Computed values

SCAN predicts that AcBaNO3Si (Pnma) has a cell volume per atom of 15.3 Å³ per atom.